Calculated properties

r2SCAN meta-GGA run on Au₂In (Cmc2₁) finished: electronic density of states near the Fermi level (within about 0.2 eV) = 0.252 states/eV per atom, Drude plasma energy ħω_p averaged over directions = 6.816 eV, bulk resistivity × MFP, directional mean = 12.93 10⁻¹⁶ Ω m²
HSE06 hybrid DFT run on ScPtRhIn (F-43m) (remark: without LO-TO splitting) finished: highest optical phonon frequency at Γ = 232 cm⁻¹
HSE06 hybrid DFT run on BaCu₄P₂ (Cmmm) finished: lowest optical-branch frequency at the BZ center (negative for an imaginary mode) = -36.04 cm⁻¹
vdW-DF3-opt2 run on TiIrGe (F-43m) finished: formation energy = -0.62 eV atom⁻¹